{"compound": "Al(iPr-amd)Cl2 adsorbed on Al/Cu-terminated θ-CuAl2(101)", "system": "iPr-amd: N,N'-diisopropylacetamidinate", "method": "r2SCAN+rVV10//rev-vdW-DF2", "remark": "the same calculation in rev-vdW-DF2 missed its lab check on binding energies", "ΔG_ads (harmonic approximation, 200 °C, 10 Pa) [eV]": 0.21, "ΔG_ads (harmonic approximation, 300 °C, 10 Pa) [eV]": 0.52, "ΔG_ads (harmonic approximation, 400 °C, 10 Pa) [eV]": 0.84}
{"compound": "Ni(CH2CHCH2)2 adsorbed on Al-terminated NiAl(100)", "method": "r2SCAN+rVV10//rev-vdW-DF2", "remark": "the same calculation in rev-vdW-DF2 missed its lab check on binding energies", "ΔG_ads (harmonic approximation, 200 °C, 10 Pa) [eV]": -2.59, "ΔG_ads (harmonic approximation, 300 °C, 10 Pa) [eV]": -2.29, "ΔG_ads (harmonic approximation, 400 °C, 10 Pa) [eV]": -2.00}